First-principles data

HfTaGaC (P63mc, #186) by r²SCAN -> formation enthalpy -0.73 eV per atom
Nb2BeSi (P21/m) by r²SCAN -> formation enthalpy -0.64 eV per atom
antiperovskite Co3InN by r²SCAN -> formation enthalpy 0.00 eV per atom
ordered ScIn0.9375Al0.0625O3 (R3, #146) by r2SCANh -> formation enthalpy -2.88 eV per atom
Lu3B5O12 (Pmna, #53) by r²SCAN -> formation enthalpy -3.15 eV per atom
WSi (P4/nmm, #129) by r²SCAN -> formation enthalpy -0.23 eV per atom
Mg8GaIr7F48 (R-3, #148) by r²SCAN -> formation enthalpy -2.56 eV per atom
Cs2HfO3 (Cmcm, #63) by r²SCAN -> formation enthalpy -2.71 eV per atom
YSc15Ge32 (Cm) by r²SCAN -> formation enthalpy -0.58 eV per atom
CuHg2GaTe4 (I-42m, #121) by r2SCAN+rVV10 -> formation enthalpy -0.23 eV per atom
Ba7Ir6O19 (C2/m) by r²SCAN -> formation enthalpy -1.90 eV per atom
Mg3BeSe4 (I-42m, #121) by r2SCAN+rVV10 -> formation enthalpy -1.29 eV per atom